Simulation summary

orthorhombic Mn₃V₂O₈ by r2SCAN+U => effective density of states in the valence band at 300 K 2.1e+20 cm^-3, splitting between the top valence band and the next same-spin band 0.00 eV, energy spacing ΔE between the α- and β-spin valence-band tops 0.29 eV
strontium silver fluoride (Sr₄AgF₁₀) (R-3m, #166) by r²SCAN => effective density of states in the valence band at 300 K 2.6e+20 cm^-3, splitting between the top valence band and the next same-spin band 0.00 eV, energy spacing ΔE between the α- and β-spin valence-band tops 0.38 eV
thallium manganese titanium chloride (TlMnTiCl₆) (Cc, #9) by r2SCAN+U+rVV10 => effective density of states in the valence band at 300 K 5.3e+20 cm^-3, splitting between the top valence band and the next same-spin band 0.00 eV, energy spacing ΔE between the α- and β-spin valence-band tops 0.96 eV
cesium mercury neptunium telluride (CsHgNpTe₃) (Cmcm, #63) by r2SCAN+rVV10 => effective density of states in the valence band at 300 K 1.6e+19 cm^-3, splitting between the top valence band and the next same-spin band 0.00 eV, energy spacing ΔE between the α- and β-spin valence-band tops 0.89 eV
scandium americium oxide (ScAmO₃) (Pnma, #62) by r²SCAN => effective density of states in the valence band at 300 K 8e+19 cm^-3, splitting between the top valence band and the next same-spin band 0.04 eV, energy spacing ΔE between the α- and β-spin valence-band tops 2.15 eV
CeSmO₂Cl₂ (P4mm, #99) by r2SCAN+U => effective density of states in the valence band at 300 K 9.1e+20 cm^-3, splitting between the top valence band and the next same-spin band 2.83 eV, energy spacing ΔE between the α- and β-spin valence-band tops 2.83 eV
CuZnV2O7 (C2) by r²SCAN => effective density of states in the valence band at 300 K 6.2e+20 cm^-3, splitting between the top valence band and the next same-spin band 0.01 eV, energy spacing ΔE between the α- and β-spin valence-band tops 0.09 eV
sodium cobalt platinum oxide (Na₂CoPt₂O₆) (C2/m, #12) by r2SCAN+U => effective density of states in the valence band at 300 K 4.6e+20 cm^-3, splitting between the top valence band and the next same-spin band 0.13 eV, energy spacing ΔE between the α- and β-spin valence-band tops 0.14 eV
cryolite-type Na₃MnF₆ by r2SCAN+U => effective density of states in the valence band at 300 K 2e+21 cm^-3, splitting between the top valence band and the next same-spin band 0.00 eV, energy spacing ΔE between the α- and β-spin valence-band tops 2.19 eV
PtS₂O₆F₂ (P-3, #147) by r2SCAN+rVV10 => effective density of states in the valence band at 300 K 4.5e+20 cm^-3, splitting between the top valence band and the next same-spin band 0.14 eV, energy spacing ΔE between the α- and β-spin valence-band tops 0.82 eV
Li₂LaPuO₂Se₂ (P4mm, #99) by r²SCAN => effective density of states in the valence band at 300 K 7.8e+20 cm^-3, splitting between the top valence band and the next same-spin band 0.04 eV, energy spacing ΔE between the α- and β-spin valence-band tops 1.62 eV
Co₂Mn₃Fe(PO₄)₆ (P1, #1) by r2SCAN+U => effective density of states in the valence band at 300 K 1.1e+20 cm^-3, splitting between the top valence band and the next same-spin band 0.72 eV, energy spacing ΔE between the α- and β-spin valence-band tops 0.79 eV
Cu₂CoFe₃(PO₄)₆ (R3, #146) by r2SCAN+U => effective density of states in the valence band at 300 K 2.2e+20 cm^-3, splitting between the top valence band and the next same-spin band 0.01 eV, energy spacing ΔE between the α- and β-spin valence-band tops 0.02 eV
sodium thallium ruthenium chloride (NaTl₂RuCl₆) (Fm-3m, #225) by r2SCAN+rVV10 => effective density of states in the valence band at 300 K 3.2e+20 cm^-3, splitting between the top valence band and the next same-spin band 0.03 eV, energy spacing ΔE between the α- and β-spin valence-band tops 0.34 eV
orthorhombic EuF₃ by r²SCAN => effective density of states in the valence band at 300 K 9.8e+20 cm^-3, splitting between the top valence band and the next same-spin band 0.00 eV, energy spacing ΔE between the α- and β-spin valence-band tops 1.13 eV
Y2CoPtO6 (P21/c) by r2SCAN+U => effective density of states in the valence band at 300 K 4e+19 cm^-3, splitting between the top valence band and the next same-spin band 0.00 eV, energy spacing ΔE between the α- and β-spin valence-band tops 0.14 eV